crystal, space group, functional, total magnetic moment per atom [μB/atom]
Cd₂Y, "I4/mmm, #139", DFT (r2SCAN), 0.00